Calculated properties

We ran r2SCAN+rVV10 on monoclinic sodium tetrachloroiodate (NaICl₄) [C2/c, no. 15] and found that its ionisation energy I of the free-standing layer is 7.54 eV, its monolayer electron affinity is 4.80 eV, its geometric thickness of one layer (without vdW radii) is 5.41 Å, its bulk layer spacing d is 7.01 Å and its shortest distance between atoms in adjacent layers is 3.50 Å.

When the (101̄1) surface of hexagonal ordered Hf₀.₅Zr₀.₅N [P6₃/mmc, no. 194] (N termination above Hf) is calculated with r2SCAN, the work function φ is 3.05 eV.

We ran r2SCAN on the (112̄1) surface of hexagonal MgTlY [P6̄2m, no. 189] (MgTl termination above Y and, on the other side, 2 Tl termination above 2 Y) and found that its mean surface energy γ is 1.05 J/m² and its directionally averaged mean tensile surface stress f is 0.7 N/m.

We ran RPA+ on HSE06's orbitals on Ru hopping between interstitial positions in gallium mononitride (GaN) (charge state +2) (remark: At the highest saddle the closed shell isn't the lowest electronic state; If the spin changes on the way, to 2 unpaired electrons, the barrier in r2SCAN could be as low as 2.25 eV; If the spin changes on the way, to 2 unpaired electrons, the barrier in HSE06 could be as low as 2.46 eV; this method missed its lab check) and found that its migration energy within the (0 0 1) plane is 2.78 eV.

When the (010) surface of SrOsO3 [Pnma] (ending in O over Os) is calculated with r2SCAN, the work function φ is 5.03 eV.

We ran r2SCAN+rVV10 with HSE06 band edges on interstitial N (Nᵢ) in cubic BiNSr₃ [Pm3̄m, no. 221] (in the growth regime where the defect forms most readily) and found that its charge-state +1 formation energy (EF at the VB maximum) is 1.08 eV, its charge-state 0 formation energy (EF at the VB maximum) is 1.59 eV, its charge-state -1 formation energy (EF at the VB maximum) is 2.29 eV and its charge-state -2 formation energy (EF at the VB maximum) is 4.17 eV.

When As migration by the interstitial mechanism in CdTe (zinc-blende, charge +1) is calculated with RPA+ on r2SCAN's orbitals (remark: r2SCAN's gap at that k-point is only 0.33 eV in one structure, and the RPA is unsure at small gaps; this method missed its lab check), the barrier to long-range migration in 3D is 0.60 eV.

We ran HSE06 on an interstitial H atom (Hᵢ) in orthorhombic perovskite calcium titanium trioxide (remark: By its imaginary polar vibration the perfect crystal would distort at 0 K, and these numbers are for the undistorted form) and found that its transition level ε(0/+1) measured from the VBM is 3.92 eV and its transition level ε(0/+1) measured down from the CBM is 0.00 eV.

We ran r2SCAN on the (102) surface of tetragonal CoPdTi₂ [P4/mmm, no. 123] (CoPdTi2 termination above CoPdTi2) and found that its isotropic surface stress f (tensile positive) is 3.0 N/m.

When Li at the Mg position (Li_{Mg}) in cubic magnesium methanide (Mg₂C) [Fm3̄m, no. 225] is calculated with HSE06, the transition level ε(-1/0) measured from the VBM is 0.09 eV and the transition level ε(-1/0) measured down from the CBM is 1.31 eV.

We ran r2SCAN with HSE06 band edges on Al at the Pb position (Al_{Pb}) in rhombohedral barium hexafluoroplumbate(IV) (BaPbF₆) [R3̄, no. 148] (remark: further charges may be stable) and found that its transition level ε(-1/0) measured from the VBM is 3.10 eV and its transition level ε(-1/0) measured down from the CBM is 2.26 eV.

When Be on B's site next to Mg on B's site in h-BN [P63/mmc] is calculated with HSE06 (remark: Be_B–Mg_B(-2) has rearranged away from the named sites), the M_tot (q = -2) is 0 μ_B.

We ran r2SCAN+rVV10 on monoclinic Se₄SnTi [C2/m, no. 12] and found that its heat of formation is -0.81 eV/atom.

When the (010) surface of fergusonite neodymium orthoniobate (2 O termination above Nd, from the bulk band edges) is calculated with r2SCAN (remark: 4f levels left out), the ionisation energy is 7.31 eV.

We ran r2SCAN+rVV10 on C7H5CuN4S [P21/c] and found that its layer exfoliation energy is 10.4 meV Å⁻², its energy of exfoliation is 7 meV atom⁻¹, its ionisation energy I of the free-standing layer is 3.00 eV and its monolayer electron affinity is 1.42 eV.

When N at the S position (N_{S}) in kesterite copper zinc tin sulphide is calculated with DD-RSH-CAM, the transition level ε(-1/0) measured from the VBM is 1.15 eV and the transition level ε(-1/0) measured down from the CBM is 0.59 eV.

We ran r2SCAN on the (101̄) surface of monoclinic Ca₆Ga₂O [P2₁/c, no. 14] (Ca termination above Ca and Ca) and found that its surface energy σ is 0.63 J/m².

We ran r2SCAN+U on the (001) surface of tetragonal Ba₃O₇V₂ [I4/mmm, no. 139] (BaO termination above VO₂, from the bulk band edges) (remark: The ionisation energy lies outside the usual range, so it may be wrong) and found that its ionisation energy is 1.68 eV.

We ran DD-RSH-CAM on a F monovacancy (V_{F}) in elpasolite Cs₂F₆NaSc and found that its transition level ε(0/+1) measured from the VBM is 9.62 eV, its transition level ε(0/+1) measured down from the CBM is 3.65 eV, its transition level ε(-1/0) measured from the VBM is 11.54 eV and its transition level ε(-1/0) measured down from the CBM is 1.73 eV.

We ran HSE06 on the Mg-Mg pair (Mg_{Al}–Mg_{Al}) in aluminium nitride (AlN) and found that its Eb (Mg_{Al} (q = 0) + Mg_{Al} (q = 0) + h⁺ ⇌ (Mg_{Al}-Mg_{Al}) (q = +1), > 0 is attractive) is 0.17 eV, its Eb (Mg_{Al} (q = 0) + Mg_{Al} (q = 0) ⇌ (Mg_{Al}-Mg_{Al}) (q = 0), > 0 is attractive) is 0.13 eV, its Eb (Mg_{Al} (q = -1) + Mg_{Al} (q = 0) ⇌ (Mg_{Al}-Mg_{Al}) (q = -1), > 0 is attractive) is 0.29 eV and its Eb (Mg_{Al} (q = -1) + Mg_{Al} (q = -1) ⇌ (Mg_{Al}-Mg_{Al}) (q = -2), > 0 is attractive) is -0.62 eV.

When a random alloy of Cu2Zn0.5Mg0.5SiS4 [Pmn21] is calculated with r2SCAN, the heat of formation is -0.76 eV/atom.

When the (100) surface of monoclinic sulfur(VI) oxide (SO₃) [P2₁/c, no. 14] (2 O termination above S, from the bulk band edges) is calculated with r2SCAN+rVV10, the CBM depth below vacuum is 3.57 eV.

We ran r2SCAN+rVV10 on the (201̄) surface of monoclinic Te₆TiZr₂ [C2/m, no. 12] (3 Te termination above Zr₂Ti) and found that its outward relaxation of surface Te atoms relative to the slab center is 0.02 Å.

When C on S's site next to Ta on Mo's site in 2H-MoS2 [P63/mmc] is calculated with HSE06, the M_tot (q = -1) is 0 μ_B and the M_tot (q = -2) is 1 μ_B.

When the (001) surface of L10 PtZn (half a plane of Zn termination above Pt) is calculated with r2SCAN, the outward relaxation of surface Zn atoms relative to the slab center is -0.32 Å.

When the (001) surface of Li2SnS3 [C2/c] (ending in half a plane of Li over 3 S, from the bulk band edges) is calculated with r2SCAN, the ionisation energy is 4.71 eV.

We ran r2SCAN with HSE06 band edges on an O monovacancy (V_{O}) in tetragonal lanthanum copper oxysulfide (LaCuOS) [P4/nmm, no. 129] (remark: further charges may be stable) and found that its PL FWHM (300 K, electron capture, initial charge +2) is 0.45 eV.

We ran r2SCAN on the (001) surface of monoclinic ordered TiGe₀.₂₅Si₀.₇₅ [P2₁/m, no. 11] (half a plane of Ge termination above Ti) and found that its work function φ is 4.38 eV.

When P at the Si position (P_{Si}) in tetragonal silicon(IV) sulfide [I4̄2d, no. 122] is calculated with r2SCAN with HSE06 band edges, the emission linewidth at room temperature for hole capture by the 0 charge state is 0.61 eV.

When interstitial Zr (Zrᵢ) in monoclinic lanthanum zirconium oxide (La₂Zr₂O₇) [C2/m, no. 12] is calculated with r2SCAN with HSE06 band edges (remark: further charges may be stable), the number of unpaired electrons per defect of charge -3 is 1.

We ran HSE06 on the (110) surface of rock-salt BaSe [Fm-3m] (ending in BaSe over BaSe, from the bulk band edges) and found that its ionisation energy is 4.87 eV. Experimentally, BaSe (cubic, Fm-3m) has an ionisation energy of 4.7 eV (298 K, photoelectric threshold).

We ran r2SCAN on the (01-12) surface of ScAl(BO3)2 [R-3] (ending in BO over 2 O) and found that its outward relaxation of surface O atoms relative to the slab center is -0.17 Å and its outward relaxation of surface B atoms relative to the slab center is -0.53 Å.